Simulation summary

formula, space group, case, theory, lowest optical phonon at the zone centre (negative if imaginary) [cm⁻¹]
Cu2ZnY2Se5, Cm, on the lattice of Cu2ZnIn2Se5, r²SCAN, 16.36